Simulation summary

CrWPt6 (P-6m2) by HSE06 -> calculated band gap 0.0 eV
N3Br (Cmc2_1, No. 36), 4 GPa by PET-OMat-S+D3(BJ) (machine-learned potential) -> volume 15 Å3/atom
Ta4VMo (Amm2, No. 38) by MACE-MPA-0 (machine-learned potential) -> volume 17 Å3/atom
Pd2CoNi4 (Imm2, No. 44), same cell size and shape as Fe2CoNi4 by HSE06 -> calculated band gap 0.0 eV
AgGaSTe (Ima2, No. 46), 4.5 GPa by HSE06 (remark: doubtful: two programs disagree under PBEsol) -> volumetric mass density 6.361 g/cm3
LiSb3O4F2 (Amm2, No. 38) by r2SCAN+D4 (remark: without LO-TO splitting) -> top zone-centre optical mode 665 cm⁻¹
HfTiMo2N2 (Pm, No. 6), [001]–[010] shear strain: +4.5% by HSE06 -> calculated band gap 0.0 eV
HfMn2Ni9 (P4/mmm, No. 123), +1.5% [100] uniaxial strain by r2SCAN -> unit cell dimension c 10.70 Å, volumetric mass density 9.622 g/cm3, mean nearest-neighbour distance 2.504 Å, minimum distance from Hf to its nearest neighbors 2.567 Å, maximum first-shell Hf–neighbour separation r_max 2.629 Å, mean strain normal to the load axis -0.521 %
brownmillerite Sr2In2O5, -1.5% [010] uniaxial strain, lateral dimensions fixed by HSE06 -> mean nearest-neighbour distance 2.152 Å, minimum distance from In to its nearest neighbors 2.017 Å, maximum first-shell In–neighbour separation r_max 2.262 Å
C14N2H6SeS (P1, No. 1), 4.5 GPa by rVV10 -> calculated min. direct gap 1.594 eV
RbIrS2 (P6_3/mmc, No. 194) by HSE06 -> stiffness matrix element C13 40.47 GPa, stiffness matrix element C33 96.27 GPa, stiffness matrix element C44 33.81 GPa, Voigt-Reuss-Hill Poisson ratio ν_VRH 0.262, longitudinal wave speed c_L in a polycrystal 4.460 km s⁻¹, transverse sound velocity v_t of the polycrystalline aggregate 2.534 km s⁻¹
Al3BNP3 (Cm, No. 8), (010) plane strained biaxially by -1% by revM06 -> strong-absorption edge at α = 10 × 10⁴ cm⁻¹ 4.309 eV, R at 589 nm 21.15 %, refractive index at a wavelength of 589 nm 2.703, Im(ñ) at 589 nm 0.000, refractive index at a wavelength of 193 nm 3.806, Im(ñ) at 193 nm 1.780
KZn2BO3F2 (R32) by SevenNet-l3i5 (machine-learned potential) -> volume 17 Å3/atom
MnFe5CoNi (Immm, No. 71), (001) plane strained biaxially by -3% by MEAM (force field) -> strain-induced change in total energy 6.979 meV/atom, mean in-plane stress σ_∥ (positive = tensile) -2.478 GPa
Y4Co3Zn (Pmm2, No. 25) by PBEsol -> density of electronic states g(E) within roughly 0.2 eV on either side of the Fermi level 1.046 states/eV per atom, near-E_F spin polarization -23.20 %, maximum site-projected spin moment 0.750 μB
HoNi3B2 (P6/mmm, No. 191) by r2SCAN (remark: not the ground state; doubtful) -> density of electronic states g(E) within roughly 0.2 eV on either side of the Fermi level 1.287 states/eV per atom
In6WO12 (R-3, No. 148), same cell size and shape as Tl6WO12 by r2SCAN -> electron band mass 0.23 mₑ
Pd5NiGe4 (Pm, No. 6), +1.5% [100] uniaxial strain by MACE-MPA-0 (machine-learned potential) -> strain-induced change in total energy 0.312 meV/atom, uniaxial stress (tension positive) 0.447 GPa
CsAgS3 (C2/c, No. 15), (001) plane strained biaxially by -1% by GW (G0W0 from PBEsol) -> calculated band gap 2.7 eV
Pd2NiIn (P4/mmm, No. 123) by MACE-MPA-0 (machine-learned potential) -> compression modulus 129 GPa
TlNbF8 (Amm2, No. 38) by WC -> volume 14 Å3/atom
Ta4CdC2As (P-6m2, No. 187) by SevenNet-0 (machine-learned potential) -> lowest q = 0 optical phonon frequency ν_opt (minus sign if imaginary) 39.56 cm⁻¹
Lu3ScHfN4 (Cm) by PBEsol -> volume 14 Å3/atom
LaZnGe (P6_3/mmc, No. 194) by optB88-vdW -> calculated band gap 0.0 eV